Simulation summary

melt-quenched amorphous InGaZnO4 (quench rate 3 K/ps), O atom (bonded to 1 In, 1 Ga and 2 Zn at 1.81 to 2.19 Å), quenched, defect-free, sample ID 8; LAK on r2SCAN geometries (remark: such values missed their lab check; a learned potential made the glass; the sign means little, as η is near 1); quadrupole coupling C_Q of ¹⁷O: 2.53 MHz
amorphous oxide with a metal composition of In:Ga:Zn = 2:1:2, O atom (bonded to 1 In, 1 Ga and 1 Zn at 1.81 to 2.15 Å), quenched, defect-free, sample ID 3; r2SCAN with semicore states (remark: such values missed their lab check; a learned potential made the glass); quadrupole coupling C_Q of ¹⁷O: 5.13 MHz